Computed values

Ta2Co3Ru (No. 166) by OFR2 (remark: doubtful: it includes the strain energy of another functional's geometry) => energy of mixing from TaCo2 and TaRu2 in the Fd-3m structure -3.654 meV/atom